Simulation summary

N dangling bond (backed by three Ga) near the interface of Si<sub>3</sub>N<sub>4</sub> on the polar faces of GaN, 0.8 Å into the GaN from interface 2, the N face, (000-1), of GaN against Si3N4, total charge 0, reaction: N• + H2 → N-H + H by LC-ωPBE + transition-state theory with a kT/h prefactor (remark: one path at one site in one model; the released atom ends up bonded, not free; the reactants have a lower arrangement; not checked against measurements) → log10 of the zero-point-corrected forward rate per second (at 125 °C) 10.8, log10 of the zero-point-corrected forward rate per second (at 400 °C) 11.9
clean (2×2)-reconstructed AlN(000-1) with aluminum adatoms, neutral In atom on Al's site, periodic surface cell, 1.00 nm² by r2SCAN+rVV10 → mean length of the In atom's bonds to the host (in an adatom's place) 2.21 Å, mean length of the In atom's bonds to the host (in the second atomic layer) 2.16 Å, mean length of the In atom's bonds to the host (in the fourth atomic layer) 2.10 Å, mean length of the In atom's bonds to the host (in the sixth atomic layer) 2.09 Å
transition state in the aqueous cleavage of the Sn-O bond of Sn(OH)2F-OSn(OH)3 (a cluster model of SnO2) by acid hydrolysis with H3O⁺, 3 further explicit waters, etchant at 1 mol/L, hydrolysis; at this point: Sn-O breaks by ωB97M-V/SMD//B3LYP-D4 → Sn-O Wiberg bond order (bond to the leaving group) 0.04, intrinsic atomic orbital charge on the central Sn 2.04 e, intrinsic atomic orbital charge on the leaving O -0.89 e
the aqueous cleavage of the Ge-O bond of Ge(OH)3-OSiH3 (a cluster model of SiGe's oxide) by NH3, 3 further explicit waters, etchant at 1 mol/L, an alternative to the lowest path found, associative path by ωB97M-V/SMD//B3LYP-D4 (remark: this method missed its lab check) → Gibbs energy barrier at 25 °C (largest rise from the reactants or any minimum reached first) 82.5 kJ/mol